{"formula": "c-boron monoarsenide", "case": "vanadium at the B position, total magnetic moment 2 μB for q = 0 and 3 μB for q = -1, metastable configuration at q = -1", "xc": "HSE06", "remark": "such values missed their lab check", "lattice relaxation energy in charge state 0, starting from the relaxed structure of charge state -1 [eV]": 0.26, "Huang–Rhys S of the final charge state 0 after a vertical transition at the geometry of charge state -1": 18, "effective phonon energy at charge 0, 0/-1 configuration coordinate [meV]": 14, "lattice relaxation energy in charge state -1, starting from the relaxed structure of charge state 0 [eV]": 0.21, "Huang–Rhys S of the final charge state -1 after a vertical transition at the geometry of charge state 0": 16, "effective phonon energy at charge -1, 0/-1 configuration coordinate [meV]": 13}
{"formula": "4H-SiC", "sg": "P63mc", "case": "Ga on Si's site next to interstitial H, on the quasi-cubic site of Si, net spin 1 μB at charge -1 and 0 μB at charge -2", "xc": "HISS", "remark": "one charge is never the lowest (negative U); the pair isn't bound at some charges; such values missed their lab check", "lattice relaxation energy in charge state -1, starting from the relaxed structure of charge state -2 [eV]": 0.78, "Huang–Rhys S of the final charge state -1 after a vertical transition at the geometry of charge state -2": 11, "effective phonon energy at charge -1, -1/-2 configuration coordinate [meV]": 66, "lattice relaxation energy in charge state -2, starting from the relaxed structure of charge state -1 [eV]": 0.92, "Huang–Rhys S of the final charge state -2 after a vertical transition at the geometry of charge state -1": 12, "effective phonon energy at charge -2, -1/-2 configuration coordinate [meV]": 76}
{"formula": "α-aluminum(III) oxide", "case": "N at the O position next to an O vacancy (N_O–V_O), total magnetic moment 0 μB for q = +3 and 1 μB for q = +2, metastable configuration at q = +2", "xc": "r2SCAN", "remark": "it has rearranged away from the named sites; such values missed their lab check", "lattice relaxation energy in charge state +2, starting from the relaxed structure of charge state +3 [eV]": 4.63}
{"formula": "m-zirconium(IV) oxide", "case": "N at the O position (N_O), O site type: 3 × Zr at mean 2.09 Å, spin polarization 1 μB at q = +4 and 0 μB at q = +3, metastable minimum used for q = +4", "xc": "HISS", "remark": "it has rearranged away from the named sites; one charge is never the lowest (negative U); the spin is unsure; such values missed their lab check", "lattice relaxation energy in charge state +4, starting from the relaxed structure of charge state +3 [eV]": 1.46, "Huang–Rhys S of the final charge state +4 after a vertical transition at the geometry of charge state +3": 29, "effective phonon energy at charge +4, +4/+3 configuration coordinate [meV]": 46, "lattice relaxation energy in charge state +3, starting from the relaxed structure of charge state +4 [eV]": 1.43, "Huang–Rhys S of the final charge state +3 after a vertical transition at the geometry of charge state +4": 29, "effective phonon energy at charge +3, +4/+3 configuration coordinate [meV]": 44}
{"formula": "alpha-quartz SiO2", "sg": "P3221", "case": "interstitial B, net spin 0 μB at charge +1 and 1 μB at charge 0, in a metastable form at charge 0", "xc": "HSE06", "remark": "one charge is never the lowest (negative U); from an extrapolated curve; such values missed their lab check", "lattice relaxation energy in charge state 0, starting from the relaxed structure of charge state +1 [eV]": 1.56, "Huang–Rhys S of the final charge state 0 after a vertical transition at the geometry of charge state +1": 58}
{"formula": "zinc monoxide", "case": "Os at the Zn position (Os_Zn), total magnetic moment 2 μB for q = +2 and 3 μB for q = +1, metastable configuration at q = +2", "xc": "r2SCAN", "remark": "a lower electronic state was found; the spin is unsure; such values missed their lab check", "lattice relaxation energy in charge state +2, starting from the relaxed structure of charge state +1 [eV]": 1.02, "Huang–Rhys S of the final charge state +2 after a vertical transition at the geometry of charge state +1": 50, "effective phonon energy at charge +2, +2/+1 configuration coordinate [meV]": 17, "effective phonon energy at charge +1, +2/+1 configuration coordinate [meV]": 19}
{"formula": "rutile tin(IV) oxide", "sg": "P4₂/mnm", "case": "Mg at the Sn position (Mg_Sn), net magnetization 1 μB (q = -1), 0 μB (q = -2)", "xc": "r2SCAN", "remark": "from an extrapolated curve; such values missed their lab check", "lattice relaxation energy in charge state -1, starting from the relaxed structure of charge state -2 [eV]": 0.38, "Huang–Rhys S of the final charge state -1 after a vertical transition at the geometry of charge state -2": 6.4}
{"formula": "zircon-type hafnium(IV) silicate", "case": "antisite Si on the Hf sublattice (Si_Hf), net magnetization 1 μB (q = +1), 0 μB (q = 0)", "xc": "r2SCAN", "remark": "the same atoms are lower as another defect; from an extrapolated curve; such values missed their lab check", "lattice relaxation energy in charge state +1, starting from the relaxed structure of charge state 0 [eV]": 0.56, "Huang–Rhys S of the final charge state +1 after a vertical transition at the geometry of charge state 0": 13}
{"formula": "gallium monoarsenide", "case": "Fe interstitial (Feᵢ), total magnetic moment 4 μB for q = +2 and 3 μB for q = +1, metastable configuration at q = +1", "xc": "DD-r2SCAN", "remark": "such values missed their lab check", "lattice relaxation energy in charge state +2, starting from the relaxed structure of charge state +1 [eV]": 0.16, "Huang–Rhys S of the final charge state +2 after a vertical transition at the geometry of charge state +1": 9.8, "effective phonon energy at charge +2, +2/+1 configuration coordinate [meV]": 15, "lattice relaxation energy in charge state +1, starting from the relaxed structure of charge state +2 [eV]": 0.15, "Huang–Rhys S of the final charge state +1 after a vertical transition at the geometry of charge state +2": 9.4, "effective phonon energy at charge +1, +2/+1 configuration coordinate [meV]": 15}
{"formula": "elemental silicon", "case": "substitutional Al next to the C interstitial (Al_Si–Cᵢ), total magnetic moment 0 μB for q = +1 and 1 μB for q = 0, metastable configuration at q = 0", "xc": "HISS", "remark": "it has rearranged away from the named sites; the same atoms are lower as another defect; such values missed their lab check", "lattice relaxation energy in charge state +1, starting from the relaxed structure of charge state 0 [eV]": 0.06, "Huang–Rhys S of the final charge state +1 after a vertical transition at the geometry of charge state 0": 2.2, "effective phonon energy at charge +1, +1/0 configuration coordinate [meV]": 26, "lattice relaxation energy in charge state 0, starting from the relaxed structure of charge state +1 [eV]": 0.06, "Huang–Rhys S of the final charge state 0 after a vertical transition at the geometry of charge state +1": 2.3, "effective phonon energy at charge 0, +1/0 configuration coordinate [meV]": 28}
{"formula": "gallium mononitride", "case": "P at the N position next to a Ga vacancy (P_N–V_Ga), net magnetization 1 μB (q = 0), 0 μB (q = -1)", "xc": "r2SCAN", "remark": "the same atoms are lower as another defect; it has rearranged away from the named sites; one charge would lose its carrier to a band; from an extrapolated curve; such values missed their lab check", "lattice relaxation energy in charge state -1, starting from the relaxed structure of charge state 0 [eV]": 2.55}
{"formula": "monoclinic hafnium(IV) oxide", "case": "Y at the Hf position next to an O vacancy (Y_Hf–V_O), O site in a shell of 3 Hf, mean radius 2.08 Å, charge states -1 and -2 with net moments of 0 μB and 1 μB respectively", "xc": "HISS", "remark": "the pair isn't bound at some charges; such values missed their lab check", "lattice relaxation energy in charge state -1, starting from the relaxed structure of charge state -2 [eV]": 0.88, "Huang–Rhys S of the final charge state -1 after a vertical transition at the geometry of charge state -2": 21, "effective phonon energy at charge -1, -1/-2 configuration coordinate [meV]": 34, "effective phonon energy at charge -2, -1/-2 configuration coordinate [meV]": 33}
{"formula": "indium gallium zinc oxide", "sg": "P2/m", "case": "Li at the Zn position next to Li at the Zn position (Li_Zn–Li_Zn), cation-ordered cell, M = 0 μB at charge 0, M = 1 μB at charge -1, metastable structure in charge state -1", "xc": "r2SCAN", "remark": "less sure for a partly filled level; one charge would lose its carrier to a band; from an extrapolated curve; such values missed their lab check", "lattice relaxation energy in charge state 0, starting from the relaxed structure of charge state -1 [eV]": 1.99, "lattice relaxation energy in charge state -1, starting from the relaxed structure of charge state 0 [eV]": 3.99}
{"formula": "aluminium nitride", "case": "N self-interstitial (Nᵢ), net magnetization 1 μB (q = 0), 0 μB (q = -1)", "xc": "HISS", "remark": "such values missed their lab check", "lattice relaxation energy in charge state 0, starting from the relaxed structure of charge state -1 [eV]": 1.44, "Huang–Rhys S of the final charge state 0 after a vertical transition at the geometry of charge state -1": 32, "effective phonon energy at charge 0, 0/-1 configuration coordinate [meV]": 41, "lattice relaxation energy in charge state -1, starting from the relaxed structure of charge state 0 [eV]": 1.33, "Huang–Rhys S of the final charge state -1 after a vertical transition at the geometry of charge state 0": 20, "effective phonon energy at charge -1, 0/-1 configuration coordinate [meV]": 64}
{"formula": "Si2N2O", "sg": "Cmc21", "case": "Bi on Si's site, net spin 0 μB at charge +1 and 1 μB at charge 0", "xc": "HSE06", "remark": "such values missed their lab check", "lattice relaxation energy in charge state +1, starting from the relaxed structure of charge state 0 [eV]": 1.15, "Huang–Rhys S of the final charge state +1 after a vertical transition at the geometry of charge state 0": 43, "effective phonon energy at charge +1, +1/0 configuration coordinate [meV]": 22, "lattice relaxation energy in charge state 0, starting from the relaxed structure of charge state +1 [eV]": 1.19, "Huang–Rhys S of the final charge state 0 after a vertical transition at the geometry of charge state +1": 41, "effective phonon energy at charge 0, +1/0 configuration coordinate [meV]": 24}
{"formula": "cubic yttrium sesquioxide", "case": "Al at the Y position (Al_Y), Y site in a shell of 6 O, mean radius 2.28 Å, charge states 0 and -1 with net moments of 0 μB and 1 μB respectively", "xc": "HISS", "remark": "from an extrapolated curve; such values missed their lab check", "lattice relaxation energy in charge state -1, starting from the relaxed structure of charge state 0 [eV]": 1.14, "Huang–Rhys S of the final charge state -1 after a vertical transition at the geometry of charge state 0": 29}
{"formula": "antiferrodistortive strontium titanium trioxide", "case": "Ir at the Ti position (Ir_Ti), net magnetization 3 μB (q = +2), 2 μB (q = +1)", "xc": "HISS", "remark": "depends on the cell's size; may include a distortion of the host itself; such values missed their lab check", "lattice relaxation energy in charge state +2, starting from the relaxed structure of charge state +1 [eV]": 0.95, "Huang–Rhys S of the final charge state +2 after a vertical transition at the geometry of charge state +1": 17, "effective phonon energy at charge +2, +2/+1 configuration coordinate [meV]": 46, "lattice relaxation energy in charge state +1, starting from the relaxed structure of charge state +2 [eV]": 0.98, "Huang–Rhys S of the final charge state +1 after a vertical transition at the geometry of charge state +2": 17, "effective phonon energy at charge +1, +2/+1 configuration coordinate [meV]": 48}
{"formula": "β-trisilicon tetranitride", "case": "C at the N position next to a N vacancy (C_N–V_N), 3-fold Si-coordinated N site (mean distance 1.73 Å) and 3-fold Si-coordinated N site (mean distance 1.74 Å), total magnetic moment 0 μB for q = 0 and 1 μB for q = -1", "xc": "r2SCAN", "remark": "such values missed their lab check", "lattice relaxation energy in charge state 0, starting from the relaxed structure of charge state -1 [eV]": 1.06, "Huang–Rhys S of the final charge state 0 after a vertical transition at the geometry of charge state -1": 38, "effective phonon energy at charge 0, 0/-1 configuration coordinate [meV]": 23, "lattice relaxation energy in charge state -1, starting from the relaxed structure of charge state 0 [eV]": 1.50, "Huang–Rhys S of the final charge state -1 after a vertical transition at the geometry of charge state 0": 40, "effective phonon energy at charge -1, 0/-1 configuration coordinate [meV]": 33}
{"formula": "ordered Hf₀.₅Zr₀.₅O₂", "sg": "Pc", "case": "Si at the Hf position (Si_Hf), total magnetic moment 0 μB for q = 0 and 1 μB for q = -1, metastable configuration at q = -1", "xc": "HISS", "remark": "it has rearranged away from the named sites; such values missed their lab check", "lattice relaxation energy in charge state 0, starting from the relaxed structure of charge state -1 [eV]": 1.05, "Huang–Rhys S of the final charge state 0 after a vertical transition at the geometry of charge state -1": 19, "effective phonon energy at charge 0, 0/-1 configuration coordinate [meV]": 48, "effective phonon energy at charge -1, 0/-1 configuration coordinate [meV]": 46}
{"formula": "monoclinic gallium sesquioxide", "case": "Co at the Ga position (Co_Ga), Ga site in a shell of 6 O, mean radius 2.00 Å, charge states +1 and 0 with net moments of 1 μB and 0 μB respectively", "xc": "HSE06", "remark": "the spin is unsure; such values missed their lab check", "lattice relaxation energy in charge state +1, starting from the relaxed structure of charge state 0 [eV]": 0.68, "Huang–Rhys S of the final charge state +1 after a vertical transition at the geometry of charge state 0": 11, "effective phonon energy at charge +1, +1/0 configuration coordinate [meV]": 52, "lattice relaxation energy in charge state 0, starting from the relaxed structure of charge state +1 [eV]": 0.71, "Huang–Rhys S of the final charge state 0 after a vertical transition at the geometry of charge state +1": 11, "effective phonon energy at charge 0, +1/0 configuration coordinate [meV]": 54}
{"formula": "cubic diindium trioxide", "case": "Co at the In position (Co_In), In site in a shell of 6 O, mean radius 2.18 Å, charge states 0 and -1 with net moments of 4 μB and 3 μB respectively", "xc": "HISS", "remark": "such values missed their lab check", "lattice relaxation energy in charge state 0, starting from the relaxed structure of charge state -1 [eV]": 1.01, "Huang–Rhys S of the final charge state 0 after a vertical transition at the geometry of charge state -1": 18, "effective phonon energy at charge 0, 0/-1 configuration coordinate [meV]": 51, "lattice relaxation energy in charge state -1, starting from the relaxed structure of charge state 0 [eV]": 1.02, "Huang–Rhys S of the final charge state -1 after a vertical transition at the geometry of charge state 0": 20, "effective phonon energy at charge -1, 0/-1 configuration coordinate [meV]": 47}
{"formula": "magnesium monoxide", "case": "Hf at the Mg position (Hf_Mg), net magnetization 0 μB (q = +2), 1 μB (q = +1)", "xc": "HSE06", "remark": "such values missed their lab check", "lattice relaxation energy in charge state +2, starting from the relaxed structure of charge state +1 [eV]": 1.30, "Huang–Rhys S of the final charge state +2 after a vertical transition at the geometry of charge state +1": 16, "effective phonon energy at charge +2, +2/+1 configuration coordinate [meV]": 78, "effective phonon energy at charge +1, +2/+1 configuration coordinate [meV]": 76, "free-to-bound emission linewidth at 0 K (hole capture in charge state +1) [eV]": 0.75}
{"formula": "c-BN", "case": "Cu incorporated on the B sublattice, total magnetic moment 3 μB for q = +1 and 2 μB for q = 0", "xc": "HISS", "remark": "such values missed their lab check", "lattice relaxation energy in charge state +1, starting from the relaxed structure of charge state 0 [eV]": 0.40, "Huang–Rhys S of the final charge state +1 after a vertical transition at the geometry of charge state 0": 4.5, "effective phonon energy at charge +1, +1/0 configuration coordinate [meV]": 69, "lattice relaxation energy in charge state 0, starting from the relaxed structure of charge state +1 [eV]": 0.42, "Huang–Rhys S of the final charge state 0 after a vertical transition at the geometry of charge state +1": 4.6, "effective phonon energy at charge 0, +1/0 configuration coordinate [meV]": 72}
{"formula": "zinc-blende ZnS", "sg": "F-43m", "case": "vanadium (V, which isn't a vacancy) on Zn's site, net spin 2 μB at charge +1 and 3 μB at charge 0", "xc": "HSE06", "remark": "such values missed their lab check", "lattice relaxation energy in charge state +1, starting from the relaxed structure of charge state 0 [eV]": 0.49, "Huang–Rhys S of the final charge state +1 after a vertical transition at the geometry of charge state 0": 19, "effective phonon energy at charge +1, +1/0 configuration coordinate [meV]": 24, "lattice relaxation energy in charge state 0, starting from the relaxed structure of charge state +1 [eV]": 0.48, "Huang–Rhys S of the final charge state 0 after a vertical transition at the geometry of charge state +1": 19, "effective phonon energy at charge 0, +1/0 configuration coordinate [meV]": 24}
{"formula": "ordered Ga₀.₈₇₅Al₀.₁₂₅As", "sg": "F4̄3m", "case": "Ru at the Al position (Ru_Al), chemically ordered alloy", "xc": "DD-RSH-CAM", "remark": "unreliable, as a larger cell changes the relaxation energy greatly", "reorganisation energy λ for electron capture by a centre of charge +1 [eV]": 0.18, "mean phonon energy of the q → q − 1 electron-capture transition with q = +1 [meV]": 23}
{"formula": "indium monophosphide", "case": "Ag at the In position (Ag_In), net magnetization 1 μB (q = -1), 0 μB (q = -2)", "xc": "HISS", "remark": "such values missed their lab check", "lattice relaxation energy in charge state -1, starting from the relaxed structure of charge state -2 [eV]": 0.15, "Huang–Rhys S of the final charge state -1 after a vertical transition at the geometry of charge state -2": 10, "effective phonon energy at charge -1, -1/-2 configuration coordinate [meV]": 13, "lattice relaxation energy in charge state -2, starting from the relaxed structure of charge state -1 [eV]": 0.18, "Huang–Rhys S of the final charge state -2 after a vertical transition at the geometry of charge state -1": 11, "effective phonon energy at charge -2, -1/-2 configuration coordinate [meV]": 15}